1. gas-phase dissociative electron attachment e⁻ + Ga(O)Me → GaMe + O⁻: ωB97M-V//ωB97X-D3(BJ) (remark: not checked against measurements) thermochemical threshold energy at 0 K 2.76 eV
2. gas-phase dissociative electron attachment e⁻ + V(OMe)3 → V(OMe)2 + OCH3⁻: r2SCAN-D4//ωB97X-D3(BJ) (remark: not checked against measurements) thermochemical threshold energy at 0 K 2.03 eV
3. the gas-phase ion-pair formation e⁻ + RuOBr → RuO⁺ + Br⁻ + e⁻: PBE0-D3(BJ)//ωB97X-D3(BJ) (remark: not checked against measurements; a ground state's spin is unsure) thermochemical threshold energy at 0 K 8.65 eV
4. the gas-phase dissociative ionization e⁻ + GaMe(AsH3) → GaMe + AsH3⁺ + 2 e⁻: CCSD(T)//ωB97X-D3(BJ) (remark: not checked against measurements) thermochemical threshold energy at 0 K 9.76 eV
5. the gas-phase dissociative ionization e⁻ + SnF4(AsH3) → SnF4 + AsH3⁺ + 2 e⁻: B2GP-PLYP-D3(BJ)//ωB97X-D3(BJ) (remark: not checked against measurements) thermochemical threshold energy at 0 K 10.16 eV
6. gas-phase ion-pair formation e⁻ + Mo(iPrCp)2H → Mo(iPrCp)H⁺ + iPrCp⁻ + e⁻: r2SCAN-D4//ωB97X-D3(BJ) (remark: not checked against measurements; a ground state's spin is unsure) thermochemical threshold energy at 0 K 9.19 eV
7. gas-phase dissociative electron attachment e⁻ + BMe2(OMe) → BMe(OMe) + CH3⁻: B2GP-PLYP-D3(BJ)//ωB97X-D3(BJ) (remark: not checked against measurements) thermochemical threshold energy at 0 K 4.31 eV
8. gas-phase dissociative electron attachment e⁻ + SiH(OEt) → SiH⁻ + OEt: PBE0-D3(BJ)//ωB97X-D3(BJ) (remark: not checked against measurements; a structure keeps a stray imaginary mode) thermochemical threshold energy at 0 K 3.06 eV
9. the gas-phase dissociative electron attachment e⁻ + Ga(EtCp) → Ga + EtCp⁻: B2GP-PLYP-D3(BJ)//ωB97X-D3(BJ) (remark: not checked against measurements) thermochemical threshold energy at 0 K 1.94 eV
10. gas-phase dissociative electron attachment e⁻ + HCOOMe → CH3OCO⁻ + H, parent molecule: methyl formate: ωB97M-V//ωB97X-D3(BJ) (remark: not checked against measurements) thermochemical threshold energy at 0 K 2.85 eV
11. the gas-phase dissociative electron attachment e⁻ + GeS2 → GeS⁻ + S: CCSD(T)//ωB97X-D3(BJ) (remark: not checked against measurements) thermochemical threshold energy at 0 K 2.02 eV
12. gas-phase dissociative ionization e⁻ + Mo(NtBu)2 → Mo(NtBu) + NtBu⁺ (rearranged) + 2 e⁻: PBE0-D3(BJ)//ωB97X-D3(BJ) (remark: not checked against measurements; a ground state's spin is unsure) thermochemical threshold energy at 0 K 10.72 eV
13. gas-phase EI fragmentation pathway SnF(OH) + e⁻ → [SnF]⁺ + OH + 2e⁻: r2SCAN-D4//ωB97X-D3(BJ) (remark: not checked against measurements) thermochemical threshold energy at 0 K 11.41 eV
14. the gas-phase ion-pair formation e⁻ + AlH(OMe)2 → AlH(OMe)⁺ + OCH3⁻ + e⁻: r2SCAN-D4//ωB97X-D3(BJ) (remark: not checked against measurements) thermochemical threshold energy at 0 K 10.22 eV
15. H⁻ + B(OH)2⁺ ion-pair channel of gas-phase BH(OH)2 under electron impact: PBE0-D3(BJ)//ωB97X-D3(BJ) (remark: not checked against measurements) thermochemical threshold energy at 0 K 10.60 eV
16. O⁻ + GeI⁺ ion-pair channel of gas-phase GeOI under electron impact: B2GP-PLYP-D3(BJ)//ωB97X-D3(BJ) (remark: not checked against measurements) thermochemical threshold energy at 0 K 9.83 eV